{"formula": "clean GaAs (110)", "case": "reaction N (adatom) + As (top layer) → N (top layer) + As (adatom) (incorporation of an adatom), surface cell area 1.35 nm²", "xc": "r2SCAN+rVV10", "remark": "includes a rearrangement of the surface", "top-layer N Bader charge [e]": -1.55}